Computed values

1. PbMnBr2I2 (space group C2/m, monoclinic): PBEsol+SOC (remark: doubtful) mean electron effective mass 1.43 m_e
2. SbTaO4 (space group Cmc21): r²SCAN mean electron effective mass 1.35 m_e
3. AuGaSe2 (space group P42/m, tetragonal): GGA-PBEsol mean electron effective mass 0.66 m_e
4. Cu2MnSiSe4 (space group I-42m, tetragonal): PBEsol+U+SOC mean electron effective mass 0.12 m_e